First-principles data

Calculations on an F atom (bonded to Hf of the surface) of intact adsorbed ClF3 on amorphous HfO2 bearing 6.7 fluorine atoms per square nanometer (θ = 0.84 nm⁻²) with r²SCAN ΔSCF on r²SCAN+rVV10 geometries (remark: not checked against measurements; one small patch, and a learned potential made the glass; the surface is metastable, as it has a lower form; partly dissociated, with a bond stretched by over 18%; at best metastable, as a reacted form is lower) yield an EB(F 1s) − EB(F 1s of gaseous ClF3, site bonded to Cl at 1.71 Å) of -2.74 eV, an initial-state part of the F 1s shift (relative to F bonded to Cl in gaseous ClF3, 1.71 Å from its heavy neighbour) of -1.02 eV and a final-state (screening) part of the F 1s shift (relative to F bonded to Cl in gaseous ClF3, 1.71 Å from its heavy neighbour) of -1.72 eV.